{"compound": "Pm-3n Nb3Ge(100) on Pnma Sr2Sn(100)", "method": "r2SCAN+rVV10", "shortest distance across [Å]": 2.91, "interface dipole [eV]": 1.93}